Simulation summary

[r²SCAN] Au6Ga2Al (C2/m, no. 12): intensity reflection coefficient at 450 nm = 69 %, intensity reflection coefficient at 550 nm = 74 %, intensity reflection coefficient at 633 nm = 77 %, intensity reflection coefficient at 650 nm = 77 %
[r2SCAN+rVV10] CeZrSe4 (C2/m, no. 12): convex hull distance ΔE_hull = 130 meV per atom, crystal binding energy relative to isolated atoms = 5.15 eV/atom, density ρ = 5.29 g/cm³